Simulation summary

[HSEsol] ZrIrIn5 in P4/mmm, neutral In vacancy (12-fold site), 28-atom cell: density of electronic states g(E) within roughly 0.4 eV on either side of the Fermi level = 0.318 states/eV per atom
[DFT-PBEsol] Al16Co7Ti6 in Fm-3m, Sc substituting for Ti, 1/6 substitution: ΔE_sub = -0.07 eV
[DSH] Zn2HgBe3Te6 in P3m1, neutral Te vacancy defect (next to 3 Be and 1 Zn), supercell of 36 atoms: computed widest DOS gap near the Fermi level EF = 1.344 eV, computed energy of the lowest unoccupied state relative to the highest occupied state = 1.344 eV
[LAK] pyrite-type SiN2, As substituting for Si, 1/8 substitution (remark: doubtful: it includes the strain energy of another functional's geometry): ΔE_sub = 6.14 eV
[hybrid DFT (HSE06)] MgK2H3F in Immm, (010) surface plane, 10.1 Å thick film: computed band gap Eg = 3.30 eV
[DFT-PBEsol] AlTa6Ti8 in R-3: second-order elastic constant C33 = 188.9 GPa, second-order elastic constant C44 = 33.84 GPa, Poisson's ratio from the Hill-averaged bulk and shear moduli = 0.381, polycrystalline longitudinal elastic wave velocity vl = 4.482 km/s, S-wave velocity of the polycrystalline material = 1.963 km/s, elastic-constant Debye temperature TD = 256.7 K
[DFT (r2SCAN)] Ru6CaP4 in P-6m2: lattice parameter a = 6.945 Å, unit cell dimension c = 3.665 Å
[hybrid DFT (HSE06)] Al2WTa5C4 in P-3m1, neutral interstitial B atom, 48-atom supercell, elemental reference states (remark: doubtful: it includes the strain energy of another functional's geometry): formation enthalpy = 2.19 eV